Computed values

- dissociative electron attachment to gas-phase Co(CO)(NO)(PH3) producing Co(CO)(PH3)⁻ and NO: r²SCAN-D4//ωB97X-D3(BJ) (remark: not checked against measurements; a ground state's spin is unsure; a structure keeps a stray imaginary mode) 0 K thermochemical threshold energy 2.09 eV
- gas-phase ion-pair formation e⁻ + Te(NMe2) → Te⁻ + NMe2⁺ + e⁻: ωB97M-V//ωB97X-D3(BJ) (remark: not checked against measurements; a ground state's spin is unsure; the ion is taken intact, though it has a lower isomer) 0 K thermochemical threshold energy 8.75 eV
- the gas-phase dissociative electron attachment e⁻ + SeO(OH) → Se(OH)⁻ + O: r²SCAN-D4//ωB97X-D3(BJ) (remark: not checked against measurements) 0 K thermochemical threshold energy 2.66 eV
- gas-phase electron-impact dissociative ionization LuBr + e⁻ → Lu⁺ + Br + 2e⁻: ωB97M-V//ωB97X-D3(BJ) (remark: not checked against measurements; includes a large, rough spin-orbit shift) 0 K thermochemical threshold energy 10.12 eV
- dissociative electron ionisation of an isolated ZrF4 molecule into ZrF3⁺, atomic fluorine and 2 outgoing electrons: ωB97M-V//ωB97X-D3(BJ) (remark: not checked against measurements) 0 K thermochemical threshold energy 14.59 eV
- gas-phase dissociative ionization e⁻ + NiF(acac) → NiF⁺ + acac + 2 e⁻, acac: acetylacetonato: ωB97M-V//ωB97X-D3(BJ) (remark: not checked against measurements) 0 K thermochemical threshold energy 13.41 eV
- the gas-phase dissociative ionization e⁻ + Ta(vinyl)F4 → Ta(vinyl)F3⁺ + F + 2 e⁻: ωB97M-V//ωB97X-D3(BJ) (remark: not checked against measurements) 0 K thermochemical threshold energy 12.98 eV
- the gas-phase dissociative ionization e⁻ + NiCp(allyl) → Ni(allyl) + Cp⁺ + 2 e⁻: PBE0-D3(BJ)//ωB97X-D3(BJ) (remark: not checked against measurements) 0 K thermochemical threshold energy 11.98 eV
- gas-phase reaction e + TaH → H⁺ + Ta + 2e: r²SCAN-D4//ωB97X-D3(BJ) (remark: not checked against measurements; a ground state's spin is unsure; an atom's spin-orbit lowering may be too small) 0 K thermochemical threshold energy 16.22 eV
- gas-phase ion-pair formation e⁻ + SiMe2(SMe) → SiMe2⁺ + SMe⁻ + e⁻: PBE0-D3(BJ)//ωB97X-D3(BJ) (remark: not checked against measurements) 0 K thermochemical threshold energy 8.74 eV
- electron-induced heterolytic cleavage ScI2(OH) → ScI(OH)⁺ + I⁻ in the gas phase: B2GP-PLYP-D3(BJ)//ωB97X-D3(BJ) (remark: not checked against measurements) 0 K thermochemical threshold energy 7.44 eV
- gas-phase dissociative electron attachment e⁻ + Al(acac)3 → Al(acac)2⁻ + acac, acac: acetylacetonato: r²SCAN-D4//ωB97X-D3(BJ) (remark: not checked against measurements; a ground state's spin is unsure) 0 K thermochemical threshold energy 3.21 eV
- the gas-phase dissociative electron attachment e⁻ + ZrCl4(OMe2) → ZrCl3(OMe2) + Cl⁻: B2GP-PLYP-D3(BJ)//ωB97X-D3(BJ) (remark: not checked against measurements) 0 K thermochemical threshold energy 1.27 eV
- gas-phase ion-pair formation e⁻ + AsMe2(iPr) → AsMe(iPr)⁺ + CH3⁻ + e⁻: B2GP-PLYP-D3(BJ)//ωB97X-D3(BJ) (remark: not checked against measurements) 0 K thermochemical threshold energy 10.14 eV
- gas-phase dissociative ionization e⁻ + SiH3(OEt) → SiH2(OEt) + H⁺ + 2 e⁻: B2GP-PLYP-D3(BJ)//ωB97X-D3(BJ) (remark: not checked against measurements) 0 K thermochemical threshold energy 17.42 eV
- Br⁺ fragment ion production via e⁻ + MoBr3 → MoBr2 + Br⁺ + 2e⁻ in the gas phase: CCSD(T)//ωB97X-D3(BJ) (remark: not checked against measurements) 0 K thermochemical threshold energy 14.96 eV